1. Ca₂AlO₃F (P4/nmm): r2SCAN meta-GGA electrons per atom (filled shells, Al 3p) 0.7, band centre from the valence band top (filled shells, Al 3p) -4.31 eV, electrons per atom (filled shells, O 2p) 5.3, band centre from the valence band top (filled shells, O 2p) -2.59 eV, electrons per atom (filled shells, F 2p) 5.8, band centre from the valence band top (filled shells, F 2p) -4.85 eV
2. Y₆Ru₅Ag (Immm): r2SCAN meta-GGA states at the Fermi level 0.52 per eV per atom
3. Pt₂NiGa (P4/mmm): r2SCAN meta-GGA bulk modulus 223 GPa
4. AlTi4S8 (F-43m): HSE06 hybrid DFT sizes of the largest moments within atomic spheres (Ti) 0.62 μB
5. CuRh₂O₆ (Pmn2₁): r2SCAN meta-GGA net moment 0.00 μB per atom
6. ZrPd₇Sb₂ (I4/mmm): r2SCAN meta-GGA electrons per atom (filled shells, Zr 4d) 2.8, band centre from the Fermi level (filled shells, Zr 4d) -3.52 eV, electrons per atom (filled shells, Pd 4d) 9.3, band centre from the Fermi level (filled shells, Pd 4d) -3.58 eV, electrons per atom (filled shells, Sb 5s) 1.6, band centre from the Fermi level (filled shells, Sb 5s) -10.33 eV
7. Ba₂HgBr₆ (P2₁/c): r2SCAN+rVV10 volume 32.9 Å³ per atom
8. CaPdIn (P6̄2m): r2SCAN meta-GGA resistivity times mean free path along worst axis 15.6 ×10⁻¹⁶ Ω m²